## ZrTa$_{8}$Nb$_{2}$ (C2/m, no. 12)
PBEsol results
remark: without LO-TO splitting
highest phonon wavenumber at q = 0 (without LO–TO splitting): 192 cm⁻¹

## Hf$_{4}$NiSi (P4/mcc, no. 124)
PBEsol results
remark: without LO-TO splitting
highest phonon wavenumber at q = 0 (without LO–TO splitting): 342 cm⁻¹

## Ag$_{8}$Al (I4/mmm, no. 139)
EAM (force field) results
remark: without LO-TO splitting
highest phonon wavenumber at q = 0 (without LO–TO splitting): 215 cm⁻¹

## AgBS2 (C2/c)
PBEsol results
remark: without LO-TO splitting
highest phonon wavenumber at q = 0 (without LO–TO splitting): 806 cm⁻¹

## Hf$_{3}$Zr$_{2}$C$_{2}$N$_{3}$ (I4mm, no. 107)
SevenNet-0 (machine-learned potential) results
remark: without LO-TO splitting
highest phonon wavenumber at q = 0 (without LO–TO splitting): 596 cm⁻¹

## La4Cu2O (I4/mmm)
PBEsol results
remark: without LO-TO splitting
highest phonon wavenumber at q = 0 (without LO–TO splitting): 354 cm⁻¹

## Mg$_{2}$LaY$_{2}$ (Cmcm, no. 63)
PET-OMat-S (machine-learned potential) results
remark: without LO-TO splitting
highest phonon wavenumber at q = 0 (without LO–TO splitting): 209 cm⁻¹

## Ag3Cu (P4/nmm)
PBEsol results
remark: without LO-TO splitting
highest phonon wavenumber at q = 0 (without LO–TO splitting): 218 cm⁻¹

## Ga4BNP4 (Cm)
MACE-MPA-0 (machine-learned potential) results
remark: without LO-TO splitting
highest phonon wavenumber at q = 0 (without LO–TO splitting): 630 cm⁻¹

## CoNiCu$_{4}$ (Cm, no. 8)
r²SCAN results
remark: without LO-TO splitting
highest phonon wavenumber at q = 0 (without LO–TO splitting): 275 cm⁻¹

## Rh4Pt5 (I4/mmm)
PBEsol results
remark: without LO-TO splitting
highest phonon wavenumber at q = 0 (without LO–TO splitting): 203 cm⁻¹

## KInSe (Cmcm, no. 63)
MACE-MPA-0 (machine-learned potential) results
remark: without LO-TO splitting
highest phonon wavenumber at q = 0 (without LO–TO splitting): 174 cm⁻¹

## TaNb4Ga3 (I4/mcm)
PET-OMAD-S (machine-learned potential) results
remark: without LO-TO splitting
highest phonon wavenumber at q = 0 (without LO–TO splitting): 284 cm⁻¹

## Sr$_{2}$Ag$_{6}$Sn (P$\bar{3}$m1, no. 164)
PET-MAD-S 1.6 (machine-learned potential) results
remark: without LO-TO splitting
highest phonon wavenumber at q = 0 (without LO–TO splitting): 148 cm⁻¹

## ScNi$_{8}$P$_{2}$ (C2/m, no. 12)
PBEsol results
remark: without LO-TO splitting
highest phonon wavenumber at q = 0 (without LO–TO splitting): 459 cm⁻¹

## TiRu5Al4 (P4/mmm)
PBEsol results
remark: without LO-TO splitting
highest phonon wavenumber at q = 0 (without LO–TO splitting): 352 cm⁻¹